compound & space group & case & theory & remark & result \\
\hline
Cd3Zn4Se7 & R3m & - & PET-OMat-S (machine-learned potential) & - & bulk modulus B$_0$ 49 GPa \\
orthorhombic CdZnSSe & Pmm2, #25 & -1.2% biaxial strain in the (001) plane & optPBE-vdW & - & energy difference ΔE with respect to the unstrained lattice 1.492 meV per atom; average of the two in-plane principal stresses (tension taken as positive) -0.690 GPa \\
orthorhombic BaCa$_3$S$_4$ & Cmmm, #65 & +3% shear strain between [001] and [100] & PBEsol & - & lowest zone-centre optic mode frequency (negative when imaginary) 85.53 cm^-1; average high-frequency dielectric constant 5.226; mean long-wavelength refractive index 2.286 \\
rhombohedral MgIn$_2$ & R32, #155 & - & HSE06 & doubtful & electronic density of states near the Fermi level (within about 0.2 eV) 0.423 states/eV per atom \\